{"compound": "Au2NV", "space_group": "Imm2", "method": "r²SCAN", "calculated band gap E_g [eV]": 0.00}
{"compound": "Fe2Mg2Se5", "space_group": "P2/c", "method": "r²SCAN+rVV10", "crystal density [g/cc]": 4.59, "energy relative to competing phases [meV atom⁻¹]": 52, "cohesion energy [eV per atom]": 3.81, "density of states at the Fermi level [per eV per atom]": 0.19}
{"compound": "TlSe-type thallium indium diselenide", "method": "r²SCAN", "electronic dielectric permittivity ε_el (r2SCAN meta-GGA)": 8.43}
{"compound": "LiPbMnTa2S5", "space_group": "P3m1", "system": "double counting: fixed, kelvin: 600", "method": "r²SCAN+DMFT at 600 K with a fixed double counting", "minimum of the magnetic-ion character at the VBM and at the CBM (DMFT, 0 if gapless or if the gap is set by a wide band) [%]": 0.00}